First-principles data

Calculations on trigonal In3Ga5Se6S2 in P3m1, trigonal (biaxial ε∥ = +2%, (0001) plane) with r2SCAN+D3(BJ) yield an average volume per atom of 26.3 Å3/atom.
Calculations on orthorhombic Ru2NiAl3 in Cmmm, orthorhombic (biaxial ε∥ = +1.5%, (001) plane) with PBEsol yield an average volume per atom of 13.0 Å3/atom.
Calculations on rhombohedral Hg2SeTe in R3m, rhombohedral with PBE+D4 yield an average volume per atom of 32.2 Å3/atom.
Calculations on TiTa in Pm-3m with PBEsol yield an average volume per atom of 16.8 Å3/atom.